{"compound": "IrTiSc", "space_group": "#189", "system": "(10-10) surface plane, film 3.8 angstroms in thickness", "method": "r²SCAN+SOC", "work function φ [eV]": 2.97}
{"compound": "L21 GaCo2Nb", "system": "(110) surface plane, film 4.2 angstroms in thickness", "method": "PBEsol", "work function φ [eV]": 4.38}
{"compound": "Ni3Sn-type InTi3", "system": "(10-10) surface plane, film 5.1 angstroms in thickness", "method": "HSE06", "work function φ [eV]": 3.93}
{"compound": "Cu5Co2", "space_group": "#166", "system": "(11-20) surface plane, film 5.0 angstroms in thickness", "method": "LDA", "work function φ [eV]": 4.43}
{"compound": "Ga2V2Nb", "system": "slab model of the (001) surface, ~10 Å thick ({110} of the parent tetragonal lattice)", "method": "PBEsol", "work function φ [eV]": 3.62}
{"compound": "Zr6CO2", "space_group": "#162", "system": "(10-10) surface plane, film 14.6 angstroms in thickness", "method": "r2SCAN", "work function φ [eV]": 3.08}
{"compound": "InMg5", "space_group": "#155", "system": "(10-10) surface plane, film 9.5 angstroms in thickness", "method": "r2SCAN", "work function φ [eV]": 3.58}
{"compound": "GaCuPdIr", "space_group": "#216", "system": "(110) surface plane, film 6.3 angstroms in thickness", "method": "HISS", "work function φ [eV]": 5.06}
{"compound": "V5Si", "space_group": "Cmmm", "system": "(010) surface, 12.2 Å film", "method": "optB88-vdW", "work function φ [eV]": 4.66}
{"compound": "Rh2LaP2", "space_group": "#139", "system": "(100) surface plane, film 6.2 angstroms in thickness", "method": "r²SCAN+SOC", "work function φ [eV]": 4.07}
{"compound": "Mg2YAu", "space_group": "Cmcm", "system": "(001) surface, 12.0 Å film", "method": "BEEF-vdW", "work function φ [eV]": 3.43}
{"compound": "ZrSnTe4", "system": "sheet", "method": "HSE06", "remark": "doubtful: this k-mesh is coarse for a metal", "work function φ [eV]": 5.46}